| formula | symmetry | method | theoretical band gap [eV] |
|---|---|---|---|
| trigonal GdPdSbO$_{6}$ | P312, trigonal | HSE | 3.47 |
| monoclinic HfMn$_{3}$P$_{2}$ | C2/m, monoclinic | r²SCAN | 0.00 |